First-principles data

crystal; space group; case; method; work function [eV]
Zr7B2N6(10-13); P-3m1; -; r2SCAN meta-GGA; 2.54
Ta8MoGa2Sn; P-3m1; (11-20) surface; r2SCAN meta-GGA; 4.47
V3W(211); Fm-3m; -; r2SCAN meta-GGA; 4.07
Re2RhB; Cmcm; (010) surface; r2SCAN meta-GGA; 4.96
L12 LiAl3(110); -; -; r2SCAN meta-GGA; 3.96
FeCoNi2(111); P4/mmm; -; r2SCAN meta-GGA; 4.92
Mo4ReSi3(101); I4/mcm; -; r2SCAN meta-GGA; 4.57
Ni2RhIr2(021); Cmcm; -; r2SCAN meta-GGA; 5.13
CoNi2Si6; Immm; (010) surface, no spin; r2SCAN meta-GGA; 4.92
ZrPt3(10-13); P63/mmc; -; r2SCAN+rVV10; 4.72
ThPtSb3; Pbcm; (102) surface; r2SCAN meta-GGA; 4.19
Sc3SiN2(10-10); P63/mmc; -; r2SCAN meta-GGA; 2.85
Sb2Te(10-14); P-3m1; -; r2SCAN+rVV10; 4.36
niobium dioxide(30-2); P21/c; -; r2SCAN+rVV10; 4.00
Mo3Ir; Pm-3n; (321) surface; r2SCAN meta-GGA; 4.29
MoReSi2; P21; (201) surface; r2SCAN meta-GGA; 4.54
AcBeSi; P63/mmc; (10-12) surface; r2SCAN meta-GGA; 3.08
Mn2Co7Ge3(116); I4/mmm; -; r2SCAN meta-GGA; 4.59
Si3B2C6(11-23); R-3c; -; r2SCAN meta-GGA; 5.27
Sc3Pd2Au4(001); I4/mmm; -; r2SCAN meta-GGA; 4.65
Li2Rh3Si5(121); Ibam; -; r2SCAN meta-GGA; 4.13
KMo4O6(100); P4/mbm; -; r2SCAN meta-GGA; 5.01
CsCu4S3(102); P4/mmm; -; r2SCAN+rVV10; 4.27
FeNi2(113); P4/mmm; -; r2SCAN meta-GGA; 5.00